(001)-oriented polar orthorhombic Hf0.5Zr0.5O2 (space group Pca2_1) between short-circuited nitrogen-terminated TiN(111) electrodes, 8 cation planes thick, ordered alloy, rock-salt TiN strained to fit the film, abrupt single-domain model, polarization counted from cubic fluorite, with 1 O added for each outermost cation at its top interface, polarized toward the top interface; RPBE on r²SCAN+rVV10 geometries (remark: not checked against measurements; an electrode reconstructed; an electrode reconstructed in the reference capacitor; includes any change in the interface's reconstruction); uncorrected ΔEox (stoichiometric → oxidised interface, vs. O2 at 0 K): -2.82 eV per O added
copper (111) (clean starting surface, added nitrogen coverage 13.7 nm⁻²), recoil ejection of N from the surface, PKA: outermost N with 4 N–Cu bonds to the surface, direction: outward normal, cell: 0.66 nm², temperature: 0 K; r²SCAN molecular dynamics (remark: not checked against measurements); outward kinetic energy of escaped nitrogen (estimated, 8.225 eV recoil): 2.29 eV
In-Zn-O in the amorphous phase (In:Zn at. ratio 1:2), O atom (neighbours Zn at 1.96 Å (which has 4 O), Zn at 1.98 Å (4 O), Zn at 2.01 Å (5 O), In at 2.12 Å (4 O); 3.17 Å from the defect) at an O vacancy with one H 2.0 Å away (charge 0; as H on metal; the missing O was bonded to 2 In and 2 Zn; the metals nearest to the vacant site are Zn at 1.9 Å, In at 2.0 Å, In at 2.2 Å, Zn at 3.0 Å and Zn at 3.3 Å); LAK on r²SCAN geometries (remark: a learned potential made the glass; it may ionize in a larger cell; this form is never the stable one in HSE06); l = 0 component of the spin population in the atom's PAW augmentation sphere: 0.005 electrons; spin-up minus spin-down p occupancy of the atom's PAW sphere: 0.050 electrons
gas-phase dissociative electron attachment e⁻ + SbCl2(OiPr) → SbCl(OiPr) + Cl⁻; B2GP-PLYP-D3(BJ)//ωB97X-D3(BJ) (remark: not checked against measurements); thermodynamic threshold (T = 0 K): 0.02 eV
N2H4 on the Ru(0001) surface at a 2,4-dimethylpentadienyl precoverage of 1.3 nm⁻², 1.59 nm² cell, dmpd: 2,4-dimethylpentadienyl; rev-vdW-DF2 (remark: this method missed its lab check on clean surfaces); adsorption energy E_ads (negative = bound): -1.41 eV
bixbyite In2O3, substitutional rhenium impurity at the indium site, In site surrounded by 6 O atoms averaging 2.19 Å away, m_tot(q = +4) = 0 μB, m_tot(q = +3) = 1 μB; r²SCAN + one-dimensional multiphonon theory with HSE06 coupling (remark: from an extrapolated curve; other routes probably dominate; depends on where the coupling is taken; such values missed their lab check badly, and real capture can be far faster); σn (direct multiphonon, 300 K, q = +4): 5.7e-18 cm²
β-Ga2O3, substitutional silicon impurity at the gallium site, Ga tetrahedral site, q = +1; HSE06 (partly with r²SCAN force constants) + T-matrix (remark: not checked against measurements; the defect's scattering is probably a little low; a charged defect's resonance can depend on the cell's size); lowest phonon scattering resonance frequency (sharp or broad) from phase-shift analysis: 5.8 THz
hydroxylated anatase TiO2(001) surface (4.7 terminal OH/nm²), surface Ti atom (bonded to 4 O, and to O of the adsorbate; 1.5 Å below the adsorbate-free surface's top heavy atom) beside reacted butanal (turned into C4H9O2 (with OH from the slab, on Ti)), surface concentration Γ = 0.78 nm⁻²; HSE06 ΔSCF on r²SCAN+rVV10 geometries (remark: the real surface's full reconstruction is left out; its calibration, in a metal, may not carry over; other products may be lower; less sure for a transition metal in a compound); Ti 2p3/2 core-level binding energy (CLBE, from the surface's pre-adsorption vacuum level, aligned to one measured peak): 463.38 eV
cleavage of AlClI2* into AlI2* and Cl* on Al/Cu-terminated η2-CuAl(001) (setting with b shortest and a longest); rev-vdW-DF2 (remark: this method missed its lab check); ETS − EIS, with the adsorbed reactant as initial state: 0.31 eV; energy of the activated complex relative to the reactant in the gas phase: -2.13 eV
GaN(0001):H, reaction GeH4(g) + H* → GeH3* + H2(g) (exchange with a surface group; the molecule's H atom bonds to the surface group's H atom, and the rest of the molecule stays on the surface) at a surface Ga atom, 3/4 ML H, 1.05 nm² supercell; transition-state theory on rev-vdW-DF2//r²SCAN+rVV10 (remark: not checked against measurements); decadic logarithm of the rate per available site in 1/s, from the gas phase over the barrier, at 1 Torr and 700 °C: 1.0; decadic logarithm of the rate per available site in 1/s, from the gas phase over the barrier, at 1 Torr and 900 °C: 1.4; decadic logarithm of the rate per available site in 1/s, from the gas phase over the barrier, at 1 Torr and 1100 °C: 1.8; log10 of the rate coefficient in s⁻¹ for crossing the barrier out of the adsorbed state at 700 °C: 7.1; log10 of the rate coefficient in s⁻¹ for crossing the barrier out of the adsorbed state at 900 °C: 7.9; log10 of the rate coefficient in s⁻¹ for crossing the barrier out of the adsorbed state at 1100 °C: 8.5
α-quartz SiO2 [P3221], substitutional hafnium impurity at the silicon site next to a substitutional tin impurity at the silicon site, charge +1, spin 1/2, about C1 symmetry, nucleus: Sn with 4 O at 1.90 to 2.01 Å, part of the defect, 2.01 Å from the atom with the most spin; HSE06 (remark: the isotropic part lacks core polarization); ¹¹⁹Sn isotropic hyperfine parameter: 400 MHz; axial component b of the tin-119 hyperfine tensor (A∥ = A_iso + 2b): 13.3 MHz
NiSi2 [Fm-3m], interstitial platinum diffusion; r²SCAN (remark: not checked against measurements); 3D migration barrier: 2.42 eV; highest saddle-point energy along the Pt diffusion path relative to bulk Pt: 3.49 eV
reaction SiN(CH2CH(CH3)(O))(CH3)2* → dmap* + Si* on Ni(111), dmap: 1-dimethylamino-2-propoxide; r²SCAN+rVV10//rev-vdW-DF2 (remark: the same calculation in rev-vdW-DF2 missed its lab check); ETS − EIS, with the adsorbed reactant as initial state: 0.44 eV
In-site-doped InP (F-43m) with 6.1×10²⁰ Y atoms per cm³ (3.12% of that sublattice), ordered neutral dopants, r2SCAN+rVV10 lattice parameters of the pristine host, spin-orbit coupling neglected; HSE06 on r²SCAN geometries (remark: this method missed its lab check); calculated bandgap shift upon doping, measured between the host-like band edges: 0.117 eV
surface-hydroxylated m-HfO2(-111) (2.3 OH_t and 2.3 OH_br per nm²), N atom (in C4H12N2Zr; bonded to 2 C and Zr) of the adsorbed product of the step O-H* + O-Zr(NMe2)3* → (O)2Zr(NMe2)2* + HNMe2 (earlier: Zr(NMe2)4 binds at O-H and loses NMe2 as HNMe2), surface concentration Γ = 0.76 nm⁻²; r²SCAN on r²SCAN+rVV10 geometries (remark: the product may have lower forms); Bader charge on N in the ground state: -1.31 e; Bader atomic charge q(N) in the core-hole final state, hole charge counted: -1.20 e; ΔN_Bader of the adsorbate (core-hole state minus ground state, overestimates charge transfer): 0.23
Hf on Ga's site near the interface of amorphous HfO2 on amorphous InGa3Zn2O8, 6.2 Å into the amorphous InGa3Zn2O8 from interface 1, at a site bonded to 5 O; HSE06 (remark: one site in one model; shallow levels aren't counted); charge state stable throughout the band gap of amorphous InGa3Zn2O8: 1 e
the aqueous cleavage of the Si-Si bond of SiF3-SiH2PH2 (a cluster model of phosphorus-doped silicon) by HF2⁻, 3 further explicit waters, etchant at 1 mol/L, associative path; ωB97M-V/SMD//B3LYP-D4 (remark: this method missed its lab check); electronic energy of adduct IM1 with respect to the separated reactants: -81.5 kJ/mol; ΔE(TS2) relative to separated reactants, Si-F bond formation with H transfer: -62.7 kJ/mol; Eel(INT2, adduct) − Eel(separated reactants): -85.6 kJ/mol; electronic energy of the third transition state relative to the separated reactants (Si-Si breaks): -32.1 kJ/mol; electronic energy of INT3 with respect to the isolated reactants, scissile bond broken and a new group attached to the central atom: -42.5 kJ/mol; 2-H-transfer TS4 electronic energy relative to the reactant asymptote: -40.2 kJ/mol
unmodified AlN (10-10) surface, ordered monolayer of the sulfonic acid C4H10O3S (R-SO3H → RSO3* + H*, R = butyl, H* on a surface anion); optB88-vdW on rev-vdW-DF2 geometries (remark: this kind of calculation missed its lab check); surface coverage that minimizes the energy per molecule (out of 2.59, 3.24 and 4.32): 3.24 molecules/nm²
gas-phase SiHCl3 activation by RhCl(CO) through oxidative addition to yield RhH(SiCl3)Cl(CO); CCSD(T)//ωB97X-D3(BJ) (remark: the same calculation in ωB97M-V missed its lab check on transition metals' reaction enthalpies); enthalpy of reaction at 298 K: -195.4 kJ/mol
the reaction AlH3(N(CH3)3)* → AlH2(N(CH3)3)* + H* on Al-terminated Al3Ti(110) precovered with 15.0 F per nm², 1.4 nm² cell; optB88-vdW//rev-vdW-DF2 (remark: the same calculation in rev-vdW-DF2 missed its lab check on clean surfaces' barriers; the layer has a lower arrangement that the search missed; the barrier may be far too high, as the path may not begin at the reactant's lowest pose; the surface itself rearranges; counts from the reactant's rearranged layer; the top may be too high, as its layer is in a higher form than the reactant's; may include a further rebuilding of the surface; it binds differently on the clean surface); transition-state energy relative to that on the clean surface, both referenced to the gas phase: 1.22 eV
HfZrO4 [Pc], substitutional strontium impurity at the hafnium site next to a substitutional tantalum impurity at the hafnium site, ordered alloy, lowest-energy configuration for each charge state; DD-r²SCAN (remark: not checked against measurements); relaxation volume at charge -1, Fermi level at the top of the valence band: 10.6 Å³; charge-state -1 relaxation volume, Fermi level pinned to the conduction band edge: 8.4 Å³; ∂E^f/∂ε_biax, (001) plane, tensile ε > 0, q = -1, EF = VBM: -193 meV/%; strain coefficient of the formation energy for uniaxial stress along [100], tension positive, charge state q = -1, EF = VBM: -35 meV/%
O-site Cl in amorphous Ga-Zn mixed oxide ([Ga]:[Zn] = 1:5), at an O site with original Zn–O bond lengths of 1.96, 2.00, 2.02 and 2.03 Å; DD-PBE0 (remark: a learned potential made the glass; not checked against measurements; one site in one model); Fermi level, counted upwards from the conduction band minimum, at which the ion takes two electrons and parts into a neutral O vacancy and a distant ion (charge +1): 0.03 eV
Si, selenium at a substitutional site next to tin at a substitutional site, spin-polarized, total moment 0 μB at charge state +2 and 1 μB at charge state +1; HSE06 (remark: such energies were too low in their lab check); classical (Franck-Condon) emission energy for radiative electron capture at charge +2: 0.50 eV; vertical absorption energy for exciting an electron from the defect at charge +1 to the conduction band: 0.57 eV; vertical optical emission energy, defect to valence band, charge +1 before capture: 0.57 eV; Franck-Condon photoionization energy for hole release from charge +2: 0.63 eV
3C-SiC:Mn (F-43m, [Mn] = 1.5×10²¹ cm⁻³, 3.12% of C sites), q = 0 dopants in a periodic supercell, undoped-host r2SCAN lattice parameters, site symmetry Cs, scalar-relativistic; TASK on r²SCAN geometries (remark: not checked against measurements; another form is close in energy, and other methods may prefer it); calculated mean energy of the third-lowest minority-spin impurity band in the gap (above the valence band edge): 1.86 eV; calculated bottom of the third-lowest minority-spin impurity band in the gap (above the valence band edge): 1.67 eV; calculated top of the third-lowest minority-spin impurity band in the gap (above the valence band edge): 1.98 eV; filling of the third-lowest minority-spin impurity band in the gap: 100 %; share on Mn of the third-lowest minority-spin impurity band in the gap: 67 %; share on Mn's neighbors of the third-lowest minority-spin impurity band in the gap: 7.0 %